a-InGaZnO<sub>4</sub> with interstitial H was studied in HSE06 (relaxed in HSE06) (remark: a learned potential made the glass; not checked against measurements; only 19 of 64 sites gave a value; in r2SCAN it would probably ionise first at some sites; a larger cell would probably lower r2SCAN's barrier at most sites), where its standard deviation over sites of the lowest single-hop barrier (charge -1, from H on metal to a hydroxyl) equals 0.38 eV.

Within ωB97M-V//ωB97X-D3(BJ), the gas-phase ion-pair formation e⁻ + TaHF3 → TaHF2⁺ + F⁻ + e⁻ (remark: not checked against measurements) is found to have a thermochemical threshold energy at 0 K of 10.81 eV.

An interstitial Ti atom (Ti<sub>i</sub>) in alpha-quartz GeO<sub>2</sub> in P3<sub>1</sub>21, #152 was studied in r2SCAN with HSE06 band edges (remark: a lower state may be missing; a further charge may be stable), where its highest stable charge equals 4 e and its lowest stable charge equals 0.00 e.

Within DLPNO-CCSD(T)/CBS//B3LYP-D4 plus ωB97M-V/SMD solvation, the aqueous reaction H2O2 + H16O2Si10 (SMILES O[Si]1(O)[SiH]2[SiH2][SiH]3[SiH2][SiH]([SiH2]2)[SiH2][SiH]1[SiH2]3) → H2O + H16O3Si10 (SMILES O[Si]1(O)O[SiH]2[SiH2][SiH]3[SiH2][SiH]([SiH2]2)[SiH2][SiH]1[SiH2]3) (1 mol dm⁻³ in pure water, undissociated forms, no explicit solvent) (remark: checked against only a few measurements) is found to have a Gibbs energy of reaction at 25 °C of -522.5 kJ/mol.

Within r2SCAN+rVV10, SiH<sub>3</sub>Cl/α-Al<sub>2</sub>O<sub>3</sub>(0001) (clean surface) (adsorbed without dissociation, 0.73/nm²) (remark: partly dissociated, with a bond stretched by over 18%; at best metastable, as a reacted form is lower in r2SCAN+rVV10; a bond of the surface opens) is found to have a shortest bond from adsorbate Cl to surface Al of 2.20 Å, a shortest bond from adsorbate H to surface Al of 1.70 Å, a shortest bond from adsorbate Si to surface O of 1.69 Å, a largest change in Si-Cl bond length on adsorption of 0.481 Å and a largest change in Si-H bond length on adsorption of 0.201 Å.

Within PBE0-D3(BJ)//ωB97X-D3(BJ), the gas-phase dissociative electron attachment e⁻ + AlH2 → AlH + H⁻ (remark: not checked against measurements) is found to have a thermochemical threshold energy at 0 K of 1.52 eV.

An O atom (bonded to 3 Ga; 3.12 Å from the defect) at an O vacancy holding one H (charge -1; as H on metal; the missing O was bonded to 3 Ga; nearest metals Ga at 1.4 Å, Zn at 2.0 Å, Ga at 2.3 Å, Zn at 3.0 Å and Ga at 3.2 Å) in a-In–Ga–Zn–O with cation ratio In:Ga:Zn = 1:2:1 was studied in HSE06 on r2SCAN geometries (remark: such values missed their lab check; a learned potential made the glass; metals trap two of the electrons, and in HSE06 such forms are almost never as stable as charge +1), where its quadrupole coupling C_Q of ¹⁷O equals 5.56 MHz.

The etch step CH2F2(g) → CH2F (on 1 Si) + F (on 1 Si) (CH2F2 breaking its C-F bond) on clean Si(100)-p(2×2) surface with buckled dimers (simulation cell of 1.18 nm²) was studied in r2SCAN+rVV10 (remark: its k-points omit Γ, so the gap may be too wide), where its highest occupied level of the slab (before the step, relative to vacuum) equals -5.35 eV and its lowest unoccupied level of the slab (before the step, relative to vacuum) equals -4.91 eV.

An ordered monolayer of the sulfonic acid C18H38O3S (R-SO3H → RSO3* + H*, R = octadecyl, H* on a surface anion) on pristine (-111) facet of monoclinic-phase HfO<sub>2</sub> was studied in rev-vdW-DF2 (remark: this kind of calculation missed its lab check), where its packing density with the lowest energy per molecule (out of 2.29 and 4.58) equals 2.29 molecules/nm².

the third transition state in the aqueous cleavage of the Si-O bond of Si(OH)3-OAl(OH)3⁻ (a cluster model of a silicate of Al) by OH⁻ (3 further explicit waters, etchant at 1 mol/L, associative path; at this point: Si-O breaks) was studied in B3LYP-D4/C-PCM (remark: continuum solvation is poor at so high a charge), where its Si-O distance (bond to the leaving group) equals 2.221 Å and its magnitude of the imaginary frequency equals 119 cm-1.

gaseous RuI (name: ruthenium monoiodide) was studied in CCSD(T)//ωB97X-D3(BJ) (remark: not checked against measurements; probably a little low, as the bonds to iodine come out too short), where its vertical electron affinity equals 1.55 eV.

Within HSE06 (partly with r2SCAN force constants) + T-matrix and Boltzmann transport, Cd substituting for Si (CdSi) in 3C-SiC in F-43m, #216 (within the relaxation time approximation at 300 K, 1 × 10^20 defects per cm^3, each with charge +1 and 3 unpaired electrons, no scattering by free carriers) (remark: the same calculation in r2SCAN missed its lab check on dopants that give free carriers; the defect's scattering is probably a little low; leaves out scattering by the defect's spin or reorientation; may not be converged in the phonon mesh; from a small supercell, whose images affect the defect strongly) is found to have a phonon frequency (below which 50% of the heat is carried) of 2.8 THz and a phonon mean free path (below which 50% of the heat is carried) of 300 nm.

Within harmonic transition-state theory on rev-vdW-DF2, the reaction CHNH* → CH* + NH* on Si/Ti-terminated C54-TiSi2(131) (axes a < b < c) (remark: this method missed its lab check on barriers) is found to have a log10 of the forward rate constant in s⁻¹ (200 °C) of 2.1, a log10 of the forward rate constant in s⁻¹ (300 °C) of 4.1, a log10 of the forward rate constant in s⁻¹ (400 °C) of 5.6 and a log10 of the backward rate constant in s⁻¹ (300 °C, per site at unit coverages) of -5.6.

Within PBEsol ΔSCF on r2SCAN+rVV10 geometries, a Si atom (in C3H9Si; bonded to 3 C, and to O of the surface) of reacted SiHMe3 (split into C3H9Si (on O) and H (on O)) on Ir(111), with a quarter layer of O in fcc hollows (2×2) (coverage 0.98 per nm²) (remark: its lab check passed, but had no case like this; other products may be lower) is found to have a core-level Si 2p3/2 binding energy (from the Fermi level, calibrated to one measured line) of 100.72 eV.

Within r2SCAN+rVV10, the reaction RuO4 → RuO3* + O* at a full inhibitor layer of butylamine (bound by BuNH2 → C4H10N* + ½ H2; 5.6 per nm²) on pristine TiN(100) (A = 1.78 nm² per cell) (remark: an unconfirmed saddle; other bonds change too; the inhibitors move aside, over an unknown barrier) is found to have a Bader charge of the reacting Ti atom at the transition state of 2.13 e, a Bader charge of the reacting Ru atom at the transition state of 1.61 e and a Bader charge of the reacting O atom at the transition state of -1.10 e.

Within scalar-relativistic r2SCAN, a pair of neutral Ar and Te atoms in vacuum (lowest electronic state found, unrestricted calculation) is found to have a net number of unpaired spins (0.25 Å apart) of 2, a net number of unpaired spins (0.3 Å apart) of 2, a net number of unpaired spins (0.35 Å apart) of 2, a net number of unpaired spins (0.4 Å apart) of 2, a net number of unpaired spins (0.45 Å apart) of 2 and a net number of unpaired spins (0.5 Å apart) of 2.